Q: What does AMSET without the carriers' screening of phonons (r2SCAN's bands fitted to HSE06's, with spin-orbit coupling) give for Ca3Mg2Cu2As4 (P-3m1)?
A: The mobility with 10¹⁹ electrons per cm³ at 300 K by AMSET is 65 cm²/(V s).